Computed values

Ru(10-11): cyclo[CH₂CH₂CH₂CH₂CH₂CH₂]* → cyclo[CH₂CH₂CH₂CH₂CH₂CH]* + H*; optB88-vdW//rev-vdW-DF2 (remark: not checked against measurements); reaction energy at infinite separation of the adsorbed species: -0.14 eV